First-principles data

Formula, Case, Theory, Remark, "Log10 of the equilibrium fractional coverage by the intact molecule, ignoring reactions (250 °C)"
β-Si₃N₄(0001) functionalized with Si-H (6.0 nm⁻²) and NH (6.0 nm⁻²), "RuO4 adsorbed, 1.50 nm² surface unit cell, gas-phase pressure of 10 Pa", transition-state theory on r2SCAN+rVV10, not checked against measurements; an electron probably moves on adsorption, -6.5